Simulation summary

Within PET-MAD-S 1.6 (machine-learned potential), a (11-20) slab of trigonal In2NP in P3m1, #156 (3.8 Å film) is found to have a surface energy γ of 0.48 J/m2.

Within PBEsol, the (110) surface of zinc-blende InP in F-43m (16.6 Å film) is found to have a surface energy γ of 0.70 J/m2. When it is measured, the surface energy is 0.86 J/m² (single crystal, (110) face, indentation bend fracture).

The (010) surface of Mg3ZnCd2Te6 in Cm (13.6 Å film) was studied in PBEsol+D3 (remark: doubtful: it includes the strain energy of another functional's geometry), where its surface energy γ equals 0.48 J/m2.

Within rev-vdW-DF2, the (100) surface of NbP2 in C2/m (3.9 Å film) is found to have a surface energy γ of 2.30 J/m2.

The (11-20) surface of TaNbAsP in P3m1 (6.7 Å film) was studied in MACE-MPA-0 (machine-learned potential), where its surface energy γ equals 1.88 J/m2.

Within PBE, the (010) surface of Cu2SnS3 in Cc (5.6 Å film) (remark: doubtful: it includes the strain energy of another functional's geometry) is found to have a surface energy γ of 0.37 J/m2.

A (0001) slab of trigonal SnO2 in P3221, #154 (10.4 Å film) was studied in PBEsol, where its surface energy γ equals 0.60 J/m2.

Within PBE+D3(BJ), the (100) surface of Si2CGe in Pmn21 (8.5 Å film) (remark: doubtful: it includes the strain energy of another functional's geometry) is found to have a surface energy γ of 1.30 J/m2.

A (001) slab of orthorhombic PdHfSi in Pnma, #62 (3.8 Å film) was studied in PBE, where its surface energy γ equals 2.14 J/m2.

Within rSCAN, a (010) slab of monoclinic VTaO5 in P21/m, #11 (5.6 Å film) (remark: doubtful: it includes the strain energy of another functional's geometry) is found to have a surface energy γ of 0.62 J/m2.

A (010) slab of monoclinic Al2GaInP4 in Cm, #8 (9.8 Å film) was studied in MACE-MPA-0 (machine-learned potential), where its surface energy γ equals 0.72 J/m2.

Within PET-MAD-S 1.6 (machine-learned potential), a (010) slab of orthorhombic VTiS2 in Pmc21, #26 (11.6 Å film) is found to have a surface energy γ of 1.72 J/m2.

Within MACE-MPA-0 (machine-learned potential), a (010) slab of monoclinic AlGa4As4Sb in Cm, #8 (8.2 Å film) is found to have a surface energy γ of 0.53 J/m2.

The (100) surface of PtCuAl4 in I422 (9.1 Å film) was studied in PET-MAD-S 1.6 (machine-learned potential), where its surface energy γ equals 1.59 J/m2.

Within LDA, a (11-20) slab of WC-type MoN (7.1 Å film) (remark: doubtful: it includes the strain energy of another functional's geometry) is found to have a surface energy γ of 2.63 J/m2.

A (010) slab of orthorhombic NiCoB in Ima2, #46 (9.8 Å film) was studied in MACE-MPA-0 (machine-learned potential), where its surface energy γ equals 3.11 J/m2.

A (100) slab of monoclinic YSc4N5 in C2/m, #12 (14.1 Å film) was studied in PBE, where its surface energy γ equals 2.78 J/m2.

Within PBE, the (001) surface of FeMoGe2 in P21 (9.8 Å film) is found to have a surface energy γ of 1.82 J/m2.

A (001) slab of rock-salt YAs in Fm-3m, #225 (23.0 Å film) was studied in r²SCAN, where its surface energy γ equals 0.74 J/m2.

The (10-10) surface of Li6AgZn in R-3m (6.5 Å film) was studied in r²SCAN (remark: doubtful: it includes the strain energy of another functional's geometry), where its surface energy γ equals 0.67 J/m2.

Within EAM (force field), a (001) slab of monoclinic NiPtCo in P2/m, #10 (6.4 Å film) is found to have a surface energy γ of 2.55 J/m2.

Within r²SCAN, the (10-10) surface of TiMoN2 in P-3m1 (9.8 Å film) (remark: doubtful: it includes the strain energy of another functional's geometry) is found to have a surface energy γ of 2.05 J/m2.

The (100) surface of TiSiO4 in Cmmm (12.6 Å film) was studied in PBEsol+U (remark: doubtful: it includes the strain energy of another functional's geometry), where its surface energy γ equals 0.95 J/m2.

A (11-20) slab of hexagonal ZrHfN2 in P-6m2, #187 (9.4 Å film) was studied in PBE (remark: doubtful: it includes the strain energy of another functional's geometry), where its surface energy γ equals 2.50 J/m2.

A (11-20) slab of rhombohedral Hg2Cd2SeTe3 in R3m, #160 (9.3 Å film) was studied in r2SCAN+D3(BJ) (remark: doubtful: it includes the strain energy of another functional's geometry), where its surface energy γ equals 0.29 J/m2.

A (11-20) slab of trigonal InAgAu3 in P3m1, #156 (4.6 Å film) was studied in PBE+D3(BJ) (remark: doubtful: it includes the strain energy of another functional's geometry), where its surface energy γ equals 1.04 J/m2.

The (001) surface of LiAg2 in P2/m (6.7 Å film) was studied in LDA, where its surface energy γ equals 1.05 J/m2.

A (010) slab of orthorhombic WNb in Cmme, #67 (9.1 Å film) was studied in PET-OMAD-S (machine-learned potential), where its surface energy γ equals 2.79 J/m2.

A (001) slab of CrB-type CaSi in Cmcm, #63 (9.7 Å film) was studied in optB88-vdW (remark: doubtful: it includes the strain energy of another functional's geometry), where its surface energy γ equals 0.95 J/m2.

Within BLYP, a (010) slab of monoclinic Ga3As2Sb in Cc, #9 (3.6 Å film) (remark: doubtful: it includes the strain energy of another functional's geometry) is found to have a surface energy γ of 0.20 J/m2.

Within PBEsol, a (11-20) slab of rhombohedral AlAgAu in R3m, #160 (5.9 Å film) is found to have a surface energy γ of 1.10 J/m2.

Within PET-OMat-S (machine-learned potential), a (110) slab of cubic Co in Fm-3m, #225 (12.4 Å film) is found to have a surface energy γ of 2.50 J/m2. When Co (Fm-3m) is measured, the mean surface energy is 1.95 J/m² (solid at melting point).